First-principles data

dissociation of adsorbed CH2NHC into adsorbed CHNHC and H on Ru(10-11) by harmonic transition-state theory on rev-vdW-DF2 (remark: this method missed its lab check on barriers) => log10 of the forward rate constant in s⁻¹ at 200 °C 10.3, log10 of the forward rate constant in s⁻¹ at 300 °C 10.8, log10 of the forward rate constant in s⁻¹ at 400 °C 11.2, log10 of the site-normalized backward rate constant in s⁻¹ at unit coverages, 300 °C 7.1
surface reaction CH3N(CH)CH2(ads) + O(ads) → CH3N(C)CH2(ads) + OH(ads) on Mo(110) by harmonic transition-state theory on optB88-vdW//rev-vdW-DF2 (remark: the same calculation in rev-vdW-DF2 missed its lab check on barriers) => lg(k_f/s⁻¹) at 200 °C, site-normalised, unit coverages 0.7, lg(k_f/s⁻¹) at 300 °C, site-normalised, unit coverages 2.9, lg(k_f/s⁻¹) at 400 °C, site-normalised, unit coverages 4.4, log10 of the site-normalized backward rate constant in s⁻¹ at unit coverages, 300 °C 9.8
reaction MeCpH* → (MeCp)* + H* on Rh(211), MeCpH: 1-methylcyclopentadiene by harmonic transition-state theory on optB88-vdW//rev-vdW-DF2 (remark: the same calculation in rev-vdW-DF2 missed its lab check on barriers) => log10 of the forward rate constant in s⁻¹ at 200 °C 6.5, log10 of the forward rate constant in s⁻¹ at 300 °C 7.6, log10 of the forward rate constant in s⁻¹ at 400 °C 8.5, log10 of the site-normalized backward rate constant in s⁻¹ at unit coverages, 300 °C 4.5, log10 of the reactive sticking coefficient at 300 °C 0.0
elementary step CCHCH2CC* + * → CCH2CHC* + C* on Ir(111) by harmonic transition-state theory on optB88-vdW//rev-vdW-DF2 (remark: the same calculation in rev-vdW-DF2 missed its lab check on barriers) => log10 of the forward rate constant in s⁻¹ at 200 °C -0.1, log10 of the forward rate constant in s⁻¹ at 300 °C 2.2, log10 of the forward rate constant in s⁻¹ at 400 °C 3.8, log10 of the site-normalized backward rate constant in s⁻¹ at unit coverages, 300 °C 0.1